Computed values

Calculations on a surface Ru atom (bonded to 6 Al and 4 Ru, and to O of the adsorbate; 0.1 Å above the adsorbate-free surface's top heavy atom) beside intact adsorbed iPrOH on bare RuAl(110) (coverage 1.00 per nm²) with RPBE ΔSCF on r²SCAN+rVV10 geometries (remark: its lab check passed, but had no case like this) yield a ΔBE(Ru 3d5/2) vs. the substrate peak of 0.10 eV.